Simulation summary

| Formula | Case | Functional | Remark | Result |
|---|---|---|---|---|
| Al substitution for Si at the (101) TB of C54 TiSi2 | areal solute density 1/0.80 nm⁻², indices referred to a cell with a < b < c | PBEsol | not checked against measurements | segregation energy from a substitutional site in bulk TiSi2 (negative if bound) (most stable site) -0.26 eV |
| W substituting for Si at the coincidence interface of C54 TiSi2(001) with two sheets of graphene | substituting on the most compressed Si site, one solute atom per 0.59 nm², matched at 1:4 surface cells, rotated by 0.1°, graphene strained by -2.8% and -3.4%, with a the shortest axis and c the longest | r²SCAN+rVV10 | not checked against measurements; an idealized interface, with no sites tried inside the graphene | segregation energy from a substitutional site in bulk TiSi2 (negative if bound) -0.67 eV |